First-principles data

crystal & symmetry & case & functional & remark & isotropic ⁹¹Zr HFCC [MHz] \\
\hline
monoclinic zirconium dioxide & P2$_1$/c, No. 14 & carbon atom occupying an oxygen lattice site paired with a carbon atom occupying an oxygen lattice site, charge +1, spin 1/2, on the O site with 3 Zr at a mean 2.09 Å and the O site with 3 Zr at a mean 2.09 Å, about C1 symmetry, nucleus: Zr with 6 O at 2.04 to 2.29 Å and 1 C at 2.36 Å, 3.27 Å from the atom with the most spin & r2SCAN on HSE06 geometries & hardly checked against measurements for such a metal; much of the isotropic part may be the PAW potential's error; the isotropic part is numerically unsure by about 3 MHz; the orbital term is left out, and may be large; the isotropic part lacks core polarization; in a test radical the isotropic part was over 25% off the all-electron value & -20.1 \\